Calculated properties

polar orthorhombic (Pca21) Hf0.5Zr0.5O2 with Sc on 6.25% of the cation sites and W on 3.12% of the cation sites, stress-free, one quasi-random Zr15Hf14Sc2WO64 cell, uniform polarization reversal through the tetragonal structure | HSE06 on r²SCAN+rVV10 geometries | calculated E_gap (at the transition state) 4.10 eV
4H-silicon carbide in P63mc, #186, B_C-Si_C pair, 4H host, defect of charge +1 at the C site having 4 Si atoms 1.89 Å away | r2SCAN (remark: such values missed their lab check) | ΔEB(C 1s) w.r.t. perfect bulk (initial-state approx., 1 atom, 4.5 Å from defect center) 0.61 eV | ΔEB(C 1s) w.r.t. perfect bulk (initial-state approx., 1 atom, 4.6 Å from defect center) 0.66 eV
a-InGaZnO (In:Ga:Zn = 1:1:2), O atom (of those within 4 Å) whose 1s level changes most at an O vacancy (charge +2) | r²SCAN ΔSCF (remark: not checked against measurements; a learned potential made the glass; without the cell's charged background, about 0.2 eV higher per unit of positive charge; some sites aren't minima in HSE06; most sites include a lasting rearrangement of the glass) | O 1s BE shift vs. the defect-free film's O mean (average of 35 sites) 0.33 eV | O 1s core-level binding energy shift relative to the O average in the defect-free film (minimum over 35 sites) -0.94 eV | highest O 1s core-level shift among 35 sites, relative to the mean O 1s binding energy of the defect-free film 1.07 eV | mean O 1s binding-energy shift of the 3 sites coordinated by 1 Ga and 2 Zn, referenced to the mean for O in the defect-free film 0.17 eV | mean O 1s binding-energy shift of the 5 sites coordinated by 1 Ga and 3 Zn, referenced to the mean for O in the defect-free film 0.74 eV | mean O 1s binding-energy shift of the 3 sites coordinated by 2 In and 2 Zn, referenced to the mean for O in the defect-free film 0.33 eV
gallium nitride in P63mc, #186, Cr replacing Ga at an edge-type threading dislocation with an a-type Burgers vector, Burgers vector 1/3⟨11-20⟩, line along [0001], glide plane (1-100), core structure: 8 ring, one defect per 10.4 Å of line | r2SCAN | shortest interatomic distance to Cr at the core in charge state 0 1.85 Å | Loewdin partial charge of the chromium atom at the dislocation core, for overall defect charge 0 1.20 e | Hirshfeld magnetic moment of Cr at the dislocation core in charge state 0 2.57 μ_B | distance from the dislocation core center to the most stable site, q = 0 0.3 Å | ΔV/V (Voronoi) of its most favorable site in the clean core (q = 0) 6.8 %
α-quartz germania, diffusion of interstitial Ni, path: the lowest for long-range travel along one line, charge +2 | r2SCAN (remark: a rival form or path lies close; the supercell may bias an open shell's anisotropy; not checked against measurements) | lowest principal component of the activation elastic dipole tensor, transition state minus the orientation average of the ground state (positive if the crystal expands) -1.8 eV | ΔP2 (ΔP1 ≤ ΔP2 ≤ ΔP3), principal values of the saddle-point elastic dipole minus the orientation-averaged ground-state dipole, positive = expansive -1.5 eV | maximum eigenvalue of the elastic dipole difference P_saddle − ⟨Pgs⟩, with ⟨ ⟩ the average over orientations (positive = expansive) 3.2 eV
amorphous In-Zn oxide (In:Zn = 1:2), O atom (bonded to 3 In and 1 Zn at 2.10 to 2.45 Å), defect-free, quenched sample 6 | LAK on r²SCAN geometries (remark: such values missed their lab check; a learned potential made the glass) | ¹⁷O C_Q 3.59 MHz
fluorine-terminated silicon (100) in the 2×1 reconstruction (one F at each end of every dimer), one impact of a neutral 25 eV F atom, normal incidence, impact parameter 1.31 Å to Si (2.5 Å below the top) and 0.63 Å to another Si (3.9 Å below the top), slab at 0 K, at the instant of peak force on the projectile | r²SCAN+rVV10 on r²SCAN geometries (remark: not checked against measurements; one trajectory, not a mean) | potential energy relative to the slab at rest and the projectile at infinity 11.58 eV
monoclinic HfO2 in P21/c, interstitial C | HSE06 (remark: a lower state may be missing; a further charge may be stable; this method missed its lab check) | lowest thermodynamically stable charge state -2 e
a-InGaZnO (In:Ga:Zn = 3:2:1), O atom (bonded to 2 Ga and 1 Zn; 3.88 Å from the defect) at an O vacancy with one H 2.9 Å away (charge -1; as H on metal; the missing O was bonded to 1 In, 1 Ga and 2 Zn; the metals nearest to the vacant site are Ga at 1.7 Å, In at 1.9 Å, Zn at 2.2 Å, Zn at 2.3 Å and In at 3.6 Å) | r2SCAN (remark: such values missed their lab check; a learned potential made the glass; it may ionize in a larger cell; metals trap two of the electrons, and in HSE06 such forms are almost never as stable as charge +1) | ¹⁷O C_Q 5.10 MHz | quadrupole asymmetry parameter η 0.56
thermal ALD of Rh on Rh(211) from Rh(EtCp)(chd), then O3, then H2, doses: 10 Pa for 2 s then 100 Pa for 10 s then 100 Pa for 10 s, with 5 s purges, chd: 1,3-cyclohexadiene | a mean-field microkinetic model on rev-vdW-DF2 (worse than guessing on published processes) (remark: this model missed its lab check; every site acts as a step edge in the model; the precursor already loosens a ligand as it lands; the model has no sink for the precursor's carbon, so any that stays limits growth; no sign that the precursor is stable; saturation is unsure, as dense layers rebuild the surface; the precursor may go on decomposing, so the real window may end far lower; the film may be impure) | high-temperature end of the ALD window for a scan from 50 to 400 °C 400 °C
bare Ir(111), surface Ir atom (bonded to 9 Ir, and to C and Ir of the adsorbate; 0.2 Å above the adsorbate-free surface's top heavy atom) beside intact adsorbed (1,5-cyclooctadiene)(ethylcyclopentadienyl)iridium, coverage 0.63 per nm² | RPBE ΔSCF on r²SCAN+rVV10 geometries (remark: its lab check passed, but had no case like this; partly dissociated, with a bond stretched by over 18%) | Ir 4f7/2 core-level binding energy relative to EF (calibrated against one experimental peak) 60.51 eV | Ir 4f7/2 binding energy shift relative to the substrate peak -0.30 eV
a-In-Ga-O (cation ratio In:Ga = 1:2), H atom (neighbours Ga at 1.63 Å (which has 4 O), In at 2.03 Å (4 O); nearest O at 2.55 and 2.55 Å) at an O vacancy holding one H (charge 0; as H on metal; the missing O was bonded to 1 In and 2 Ga; nearest metals Ga at 1.8 Å, In at 2.2 Å, Ga at 2.3 Å, Ga at 3.3 Å and Ga at 3.7 Å) | r2SCAN (remark: not checked against measurements; a learned potential made the glass; this form is never the stable one in HSE06) | ¹H Fermi contact hyperfine coupling 20 MHz | principal hyperfine parameter Aii of ¹H (smallest in magnitude) 17.5 MHz | second-strongest principal hyperfine coupling to the hydrogen-1 nucleus 18.6 MHz | ¹H A-tensor principal value (largest by absolute value) 24.0 MHz
Mo(110) with no preadsorbed species, band of the rock of CH3 bonded to C (mixed with the twist of CH2 bonded to C and Zn; the 5th highest in wavenumber of 5 such; one mode per cell) at the reacting site after the step ZnEt2 → ZnEt* + Et*, supercell cross-section 1.1 nm² | r²SCAN+rVV10 (remark: not checked against measurements; the product may have lower forms) | infrared intensity I⊥ (per cell, field perpendicular to the surface plane) 0.2 km/mol
ordered Hf0.5Zr0.5O2 in Pc, #7, F_O-Y_Hf pair, polar orthorhombic phase, Hf and Zr in alternate (001) planes, charge -1, spin 1/2, on the O site with 1 Hf and 2 Zr at a mean 2.11 Å, about C1 symmetry, nucleus: Hf with 7 O at 2.05 to 2.25 Å, 3.23 Å from the atom with the most spin | PBEsol on HSE06 geometries (remark: hardly checked against measurements for such a metal; this charge is never the stable one; the isotropic part lacks core polarization) | isotropic hyperfine coupling constant of ¹⁷⁷Hf -3.64 MHz | dipolar ¹⁷⁷Hf hyperfine coupling constant T (A∥ = a_iso + 2T) 3.63 MHz
bare TiN(111), ending in Ti, etch step O2(g) → 2 O (each on 3 Ti) (O2 breaking its O-O bond), 0.93 nm² cell | rev-vdW-DF2//r²SCAN+rVV10 (remark: not checked against measurements; its electronic state is in doubt; r2SCAN+rVV10's magnetism here may be an artefact) | ΔE_rxn (separated reactants → product) -11.33 eV
hydroxylated α-Al2O3(0001) surface with 15.3 bridging OH groups per nm², ordered monolayer of the aminosilane C15H35NOSi (O-H* + R-SiMe2(NMe2) → O-SiMe2R* + HNMe2, R = 11-hydroxyundecyl), Γ = 2.04 molecules nm⁻², 2/cell | rev-vdW-DF2 | number of gauche torsions along the tails, Ng 2 per cell | average number of bonds to the surface 1 per molecule | mean molecule–substrate silicon–oxygen bond distance 1.67 Å
Co in P63/mmc, free-standing 1.19 nm thick (0001) film, 6 atomic layers, with 9.6 F atoms/nm² adsorbed in an ordered layer on the top face | r²SCAN on rescaled PBEsol geometries (remark: this method missed its lab check on elements' work functions) | (Φ_top + Φ_bottom)/2 5.53 eV
N_i near the SiO2/Si3N4 interface, d = 1.1 Å into a-SiO2 (interface 2), coordination 1 N + 1 Si for charge +1 and 3 Si for charge -3 | HISS (remark: one site in one model; shallow levels aren't counted; includes a wider rearrangement of the stack; the defect moves or rebonds away from this site; its depth differs with its charge) | stable charge state at the a-Si3N4 VBM 1 e | most stable charge state when EF lies at the CBM of a-Si3N4 -3 e
a-In-Ga-O (cation ratio In:Ga = 3:1), O atom (bonded to 3 In and 1 Ga; 3.68 Å from the defect) at interstitial H (charge +1; as a hydroxyl; nearest metals In at 2.5 Å, In at 2.7 Å, In at 2.9 Å, In at 3.2 Å and In at 3.3 Å) | r2SCAN (remark: not checked against measurements; a learned potential made the glass; without the cell's charged background, about 0.2 eV higher per unit of positive charge; with the core hole its sign may differ) | initial-state O 1s core-level binding energy shift relative to the O average in the defect-free film 0.16 eV | initial-state O 1s core-level binding energy shift relative to the same atom in the defect-free structure 0.14 eV
gas-phase Ni(CO)3 + HF → NiHF(CO)3 oxidative addition transition state, reaction path with 2S+1 = 1 | ωB97X-D3(BJ) | F···H separation in the bond undergoing cleavage 1.64 Å | Mayer bond order for the F-H bond being cleaved 0.16 | Ni-F distance (forming bond) 1.93 Å | MBO of the forming Ni–F bond 0.56 | Ni-H distance (forming bond) 1.42 Å | MBO of the forming Ni–H bond 0.67
BP (F-43m) with a substitutional sulfur concentration of 2.7×10²¹ cm⁻³ (6.25% of the phosphorus sublattice), periodic dopants in the neutral charge state, lattice vectors of the r2SCAN-relaxed undoped host, spin-orbit effects omitted | r2SCAN (remark: the same calculation in HSE06 missed its lab check) | calculated bandgap shift upon doping, measured between the host-like band edges 0.012 eV
amorphous Si3N4 with 4.3 NH2 and 4.3 NH per nm², etch step (*N)2(*NH)Si(NH2) + HF(g) + NH3(g) → (*N)2SiF(NH2)···*NH2 + NH3(g) (HF adding across the Si-N back bond (to *NH), with NH3 as the proton's relay), at the Si that starts bonded to N at 1.71, N at 1.71, N at 1.81 and N at 1.85 Å, 1.16 nm² cell | transition-state theory on RPBE//r²SCAN+rVV10 (remark: r2SCAN+rVV10 missed its lab check on barriers; a higher saddle may lie on the way; a lower path may exist; its edge-sharing tetrahedra may be unusually reactive; one patch of a glass that a learned potential made; one site of one small amorphous model; other bonds change too; the saddle covers only a later part of the step; the surface is metastable, as it has a lower form) | common logarithm of the rate coefficient in s⁻¹ for crossing the barrier from the adsorbed state at 25 °C -5.6 | common logarithm of the rate coefficient in s⁻¹ for crossing the barrier from the adsorbed state at 250 °C 2.1 | common logarithm of the rate coefficient in s⁻¹ for crossing the barrier from the adsorbed state at 600 °C 6.2
(101) surface of α-cristobalite SiO2 with 4.9 Q³ silanols per nm², reaction O-WF5* + glycol → O-WF4(OCH2CH2OH)* + HF (co-reactant's ligand exchange; following O-H* + WF6 → O-WF5* + HF; the grafted W is bonded to one O of the surface), slab area 1.63 nm² per cell | HSE06-D3(BJ)//r²SCAN+rVV10 (remark: r2SCAN+rVV10 missed its lab check on barriers) | forward barrier from the adsorbed state 0.99 eV | transition-state energy relative to the separated reactants -0.10 eV | transition-state energy relative to the adsorbed products 0.95 eV
titanium in P63/mmc, #194, freestanding 2.32 nm thick membrane with (0001) surface orientation, made, number of atomic layers: 10, T: 300 K, transport axis: [1-100] | r2SCAN (remark: not checked against measurements; magnetic here, unlike the bulk, perhaps spuriously; functionals differ widely on its moments) | ballistic conductance per unit width at E − EF = -0.2 eV 14.8 G₀/nm | ballistic conductance per unit width at E − EF = -0.1 eV 15.0 G₀/nm | ballistic conductance per unit width at E − EF = +0.1 eV 19.4 G₀/nm | ballistic conductance per unit width at E − EF = +0.2 eV 24.9 G₀/nm
unpassivated θ-TaN(0001), Ta-terminated, ordered monolayer of the carboxylic acid C7H6O2 (R-COOH → RCOO* + ½ H2, R = phenyl), Γ = 3.36 molecules nm⁻², 1/cell | BEEF-vdW on rev-vdW-DF2 geometries (remark: this kind of calculation missed its lab check; such changes were mostly too negative; a carboxylate has bent over, and binds through its carbon too) | coating-induced work function change -1.86 eV
gas-phase dissociative ionization e⁻ + SeMe(NEt2) → Se(NEt2)⁺ + CH3 + 2 e⁻ | r²SCAN-D4//ωB97X-D3(BJ) (remark: not checked against measurements) | thermodynamic energy threshold E_thr at 0 K 9.42 eV
cubic BAs in F-43m, Co on B's site, charge -1, 3 unpaired electrons | HSE06 (partly with r²SCAN force constants) + T-matrix (remark: not checked against measurements; leaves out scattering by the defect's spin or reorientation; from a small supercell, whose images affect the defect strongly) | lowest resonance frequency of phonon scattering from scattering phase shifts, sharp and broad resonances alike 3.8 THz
silver in Fm-3m, #225, freestanding 0.71 nm thick membrane with (111) surface orientation, made, 3-atomic-layer slab, ordered F adsorption on the top side at a coverage of 6.9 × 10¹⁴ atoms/cm², conduction along [1-21] at 300 K | RPBE on rescaled r²SCAN geometries (remark: not checked against measurements) | width-normalised Sharvin conductance GSh/W 6.26 G₀/nm | area-normalized ballistic conductance 0.665 ×10¹⁵ S/m² | (G_bal/A)/(G_bal/A)_bulk 0.802 | (σ/τ)/(σ/τ)_bulk at equal constant τ 0.640 | ballistic conductance relative to the clean film along the same crystal direction 0.766
rhombohedral BaTiO3 in R3m, Au on Ti's site | r2SCAN | Au–O nearest-neighbour bond length for charge -2 2.15 Å | Au displacement from the ideal lattice site, charge state -2 0.09 Å | Au–O nearest-neighbour bond length for charge -3 2.21 Å | Au displacement from the ideal lattice site, charge state -3 0.05 Å
wurtzite GaN with 8.33% Ca and 4.17% Nb on the cation sublattice, unstressed, disorder represented by a single Ga42Ca4Nb2N48 quasirandom cell | LDA (remark: not checked against measurements) | a-axis lattice constant 3.213 Å | c lattice parameter 5.183 Å
intermediate in the aqueous cleavage of the Si-O bond of Si(OH)3-OPO(OH)2 (a cluster model of phosphosilicate glass) by HF2⁻ with NH4⁺, 3 further explicit waters, etchant at 1 mol/L, its parts already together, associative path; at this point: adduct | B3LYP-D4/C-PCM | Si–O distance to the leaving group 1.770 Å | Si–F bond distance (new bond) 1.715 Å | angle of the new bond relative to the bond to the leaving group 178 degrees
amorphous InGaZnO4, reaction Zn-O + HCl → Zn-Cl + H-O of one molecule with one Zn-O bond, at one 1.95 Å bond picked as typical, with the attacked Zn bonded to 4 O, and the leaving O to 2 Zn and 2 In at angles of 93°, 93° and 127° to the bond | PBE0-D3(BJ) on r²SCAN+rVV10 geometries (remark: the same calculation in r2SCAN+rVV10 missed its lab check on reaction energies; a learned potential made the glass; other bonds change too; the search is unsure in glasses with a metal; the molecule falls apart with no barrier; the attacked bond doesn't fully break) | ΔrE relative to the infinitely separated molecule and glass, negative if exoergic 1.07 eV